DFT results

## surface dissociation step AlHCl₂* + * → AlCl₂* + H* on Al/Ir-terminated IrAl(110)
optB88-vdW//rev-vdW-DF2 results
remark: the same calculation in rev-vdW-DF2 missed its lab check; a bond is so stretched that an adsorbate may be little more than its pieces
activation energy from the adsorbed reactant: 0.21 eV

## the reaction CH3CHC(O)CHCHCHC* → CH3CHC(O)CCHCHC* + H* on Ir(111)
RPBE//rev-vdW-DF2 results
activation energy from the adsorbed reactant: 0.66 eV

## the reaction Ni(CH2CHCH2)(CH2CCH2)* → Ni(CH2CHCH2)* + CH2CCH2* on Ni-terminated δ-Ni2Si(100) (axes b < a < c)
rev-vdW-DF2 results
remark: this method missed its lab check
activation energy from the adsorbed reactant: 0.45 eV

## reaction HCl* → Cl* + H* on Si-terminated tetragonal MoSi2(112) precovered with 3.2 Cl per nm², in-plane cell area 1.24 nm²
r²SCAN+rVV10//rev-vdW-DF2 results
remark: the same calculation in rev-vdW-DF2 missed its lab check on clean surfaces' barriers
activation energy from the adsorbed reactant: 0.37 eV
transition-state energy relative to the separately adsorbed products: 1.56 eV
ΔETS relative to the clean surface (gas-phase reference for both): 0.05 eV

## Ru(C₂H₄)F₄(ads) → RuF₄(ads) + C₂H₄(ads) on Ru(0001)
optB88-vdW//rev-vdW-DF2 results
remark: the same calculation in rev-vdW-DF2 missed its lab check
activation energy from the adsorbed reactant: 0.83 eV

## elementary step cyclo[C(CHCH)CHCHCHCH]* → cyclo[C(CCH)CHCHCHCH]* + H* on the Al/Co-terminated CoAl(110) surface
optB88-vdW//rev-vdW-DF2 results
remark: the same calculation in rev-vdW-DF2 missed its lab check
activation energy from the adsorbed reactant: 0.78 eV

## dissociation of adsorbed CH₃CH(CH₃)NC(CH₃)NC(CH₃)CH₃ into adsorbed CH₃CH(CH₃)NC(CH₃)NC(CH₂)CH₃ and H on Cu(111)
rev-vdW-DF2 results
remark: this method missed its lab check
activation energy from the adsorbed reactant: 0.62 eV
apparent activation energy relative to the gas-phase reactant: -0.40 eV

## the reaction COOH* → CO* + OH* on Si-terminated MnP-type RhSi(011) (axes b < a < c)
RPBE//rev-vdW-DF2 results
remark: the saddle is mainly another motion than the bond's breaking
activation energy from the adsorbed reactant: 0.83 eV

## loss of one Br atom from adsorbed SiBrI₃ to the surface, forming SiI₃* and Br*, on Si-terminated WSi₂(112) in the tetragonal phase
optB88-vdW//rev-vdW-DF2 results
remark: the same calculation in rev-vdW-DF2 missed its lab check; an adsorbate has partly split; the barrier may be far too high, as the path may not begin at the reactant's lowest pose; the saddle is mainly another motion than the bond's breaking; further bonds break past the saddle
activation energy from the adsorbed reactant: 0.89 eV

## H elimination from adsorbed cyclo[CCHCHCHCH] to adsorbed cyclo[CCCHCHCH] plus adsorbed H on the Al-terminated RuAl(100) surface
r²SCAN+rVV10//rev-vdW-DF2 results
remark: the same calculation in rev-vdW-DF2 missed its lab check
activation energy from the adsorbed reactant: 1.61 eV

## *SiHN(C(CH₃)(NCH(CH₃)₂))(CH(CH₃)₂) → *iPr-amd + *SiH step on cobalt (0001), iPr-amd: N,N'-diisopropylacetamidinate
optB88-vdW//rev-vdW-DF2 results
remark: the same calculation in rev-vdW-DF2 missed its lab check
activation energy from the adsorbed reactant: 0.35 eV

## dissociation of adsorbed CH₃C(C)CH₂ into adsorbed CH₃C(C)CH and H on Mo(110)
RPBE//rev-vdW-DF2 results
activation energy from the adsorbed reactant: 0.43 eV

## reaction Cu(CH3)* → Cu* + CH3* on Al-terminated θ-CuAl2(001)
optB88-vdW//rev-vdW-DF2 results
remark: the same calculation in rev-vdW-DF2 missed its lab check; the saddle has no imaginary mode on a rigid slab
activation energy from the adsorbed reactant: 0.24 eV

## the reaction HCN* → CN* + H* on Si-terminated C49-TiSi2(021) (axes a < c < b)
RPBE//rev-vdW-DF2 results
activation energy from the adsorbed reactant: 1.05 eV
apparent activation energy relative to the gas-phase reactant: -0.07 eV

## reaction Mo((CH3)3CN)2(N(CH3)2)2* → Mo((CH3)3CN)(N(CH3)2)2* + (CH3)3CN* on Mo/N-terminated β-Mo2N(001)
RPBE//rev-vdW-DF2 results
remark: the program warned about an electronic state
activation energy from the adsorbed reactant: 1.10 eV
apparent activation energy relative to the gas-phase reactant: 0.24 eV

## dissociation of adsorbed CH₃CH₂CH₂CH into adsorbed CH₃CH₂CH₂C and H on Rh(211)
RPBE//rev-vdW-DF2 results
activation energy from the adsorbed reactant: 0.28 eV

## reaction CCC* → C2* + C* on Si-terminated TiSi(210) (axes b < c < a)
optB88-vdW//rev-vdW-DF2 results
remark: the same calculation in rev-vdW-DF2 missed its lab check; the surface itself rearranges
activation energy from the adsorbed reactant: 2.01 eV

## reaction NiCp2* → Ni(cyclo[CCHCHCHCH])(Cp)* + H* on Ni/Si-terminated NiSi(111) precovered with 1.3 (Cp) per nm², in-plane cell area 1.54 nm²
RPBE//rev-vdW-DF2 results
activation energy from the adsorbed reactant: 0.93 eV
ΔETS relative to the clean surface (gas-phase reference for both): 0.16 eV

## dissociation of adsorbed CH₃CHCH into CH₃CCH* and H* on Si-terminated Mo₃Si(110)
optB88-vdW//rev-vdW-DF2 results
remark: the same calculation in rev-vdW-DF2 missed its lab check
activation energy from the adsorbed reactant: 0.82 eV

## the reaction CNH2* → NH2* + C* on Al-terminated Al3Ta(110)
optB88-vdW//rev-vdW-DF2 results
remark: the same calculation in rev-vdW-DF2 missed its lab check
activation energy from the adsorbed reactant: 0.71 eV

## reaction cyclo[CH(SiI₂)CHCHCHCH]* → (Cp)* + SiI₂* on Si-terminated NbSi₂(101̄2)
rev-vdW-DF2 results
remark: this method missed its lab check; a bond is so stretched that an adsorbate may be little more than its pieces; further bonds break past the saddle
activation energy from the adsorbed reactant: 1.13 eV

## breakdown of Ti(NH)F₂ already adsorbed on N/Ti-terminated TiN(100) into TiF₂* and NH*
RPBE//rev-vdW-DF2 results
remark: the barrier may be too low, as DFT didn't follow the whole path
activation energy from the adsorbed reactant: 2.67 eV

## reaction Ti(cyclo[CCHCHCHCH])(Cp)* → Ti(Cp)* + cyclo[CCHCHCHCH]* on Al-terminated Al3Ti(110)
rev-vdW-DF2 results
remark: this method missed its lab check
activation energy from the adsorbed reactant: 0.57 eV

## surface dissociation step SiHF₃* + * → SiHF₂* + F* on Co/Si-terminated CoSi(100)
optB88-vdW//rev-vdW-DF2 results
remark: the same calculation in rev-vdW-DF2 missed its lab check
activation energy from the adsorbed reactant: 0.66 eV
apparent activation energy relative to the gas-phase reactant: -0.48 eV

## reaction Ru(C6H6)(chd)* → Ru(cyclo[CH2CHCHCHCHCH])(C6H6)* + H* on Ru/Si-terminated CsCl-type RuSi(110), chd: 1,3-cyclohexadiene
RPBE//rev-vdW-DF2 results
remark: the reactant is unbound in this method, so this means little; the top lies below the separated reactants or products
activation energy from the adsorbed reactant: 0.45 eV

## surface dissociation step ScHI₂* + * → ScI₂* + H* on Al/Sc-terminated Al₃Sc(111)
r²SCAN+rVV10//rev-vdW-DF2 results
remark: the same calculation in rev-vdW-DF2 missed its lab check
activation energy from the adsorbed reactant: 0.19 eV

## Cl scission step SiClOC(CH₃)(CHC(CH₃)(O))* → SiOC(CH₃)(CHC(CH₃)(O))* + Cl* on the Si termination of CoSi₂(111)
r²SCAN+rVV10//rev-vdW-DF2 results
remark: the same calculation in rev-vdW-DF2 missed its lab check
activation energy from the adsorbed reactant: 1.13 eV

## reaction Al(C2H5)2(acac)* → Al(C2H5)(acac)* + C2H5* on Al/Ni-terminated NiAl(110), acac: acetylacetonate
RPBE//rev-vdW-DF2 results
remark: the reactant is unbound in this method, so this means little
activation energy from the adsorbed reactant: 1.03 eV

## reaction TaCp(CO)2* → Ta(CO)2* + (Cp)* on Si-terminated TaSi2(10-12)
r²SCAN+rVV10//rev-vdW-DF2 results
remark: the same calculation in rev-vdW-DF2 missed its lab check; the surface itself rearranges; DFT didn't follow the whole path
activation energy from the adsorbed reactant: 2.49 eV